Calculated properties

Compound	Space group	Case	Functional	Remark	Result	observed
Y2IrSi2	C2/m	Zn substituting for Si (next to 1 Ir, 1 Si and 7 Y), 1 in 12	r2SCAN	doubtful: the average over energy may be far from the value at the Fermi level itself, and can even change the other way	average DOS within approximately ±0.4 eV of the Fermi level 0.538 states/eV per atom	-
AlNaSe2	C2/m	neutral Se-on-Na antisite defect, 48-atom supercell	PBEsol	-	M_tot per cell 1 Bohr magnetons; maximum local spin moment 0.334 Bohr magnetons	-
Hf2S	P63/mmc	-	HISS	-	average DOS within approximately ±0.4 eV of the Fermi level 0.313 states/eV per atom	-
Ca3In8Mg3	C2/m	neutral Mg vacancy (next to 4 In and 4 Mg), relative to the pure elements, supercell of 28 atoms	PET-MAD-S 1.6 (machine-learned potential)	-	energy of formation 0.8 eV	-
double perovskite Ca2FeMoO6(010) surface	-	11.0 Å thick film	PBEsol	-	mean nearest-neighbour distance 1.970 Å; separation of the film's two opposite outermost atomic planes 10.35 Å; shortest interatomic distance 1.794 Å	-
AlAsInP(010) surface	Cm	6.1 Å thick film	PBEsol	-	electron affinity (EA) 4.9 eV	-
Br6Cs2Mn(110) surface	Fm-3m	11.2 Å thick film	r2SCAN+rVV10	-	ionization energy 6.5 eV	-
delafossite AgAlO2	R-3m	(10-10) surface, 5.0 Å film	r2SCAN	-	mean nearest-neighbour distance 1.836 Å; separation of the film's two opposite outermost atomic planes 5.364 Å; shortest interatomic distance 1.654 Å	-
Re2SSe3	P-1	sheet, N = 3 layers	LDA	-	theoretical Eg (direct) 1.236 eV	-
Ca3HfPd4	P4/mmm	neutral Pd vacancy (8-fold site), 32-atom supercell	r2SCAN	-	average outward displacement of the defect's nearest neighbors 0.024 Å; maximum atomic displacement in the host lattice 0.029 Å	-
CoTi2	Fd-3m	-	PBEsol	-	formation energy per atom -0.3 eV atom⁻¹	-
CSi6Sn	P1	neutral Si-on-C antisite defect, relative to the pure elements, supercell of 32 atoms	r2SCAN	-	energy of formation -0.8 eV	-
S4Se4Sn3Ta	P2/m	Te replacing S (next to 2 Sn and 1 Ta), 1 of 8 replaced	HSE06+D3(BJ)	-	ΔE_sub 1.0 eV	-
copper(II) tantalate	Immm	W replacing Ta, 1 of 8 replaced	PBEsol	-	theoretical HOMO-LUMO energy gap ΔEHL 0.000 eV	-
CuGa2Sc	Cmcm	Pt replacing Cu, 1 of 8 replaced	r2SCAN	-	average DOS within approximately ±0.4 eV of the Fermi level 0.357 states/eV per atom	-
SC16 gallium(III) arsenide(001) surface	-	10.4 Å thick film	r2SCAN	-	ionization energy 5.0 eV	GaAs (F-43m): ionisation energy 5.4 eV ((001) face, c(2x8) reconstruction, corrected value, ultraviolet photoemission)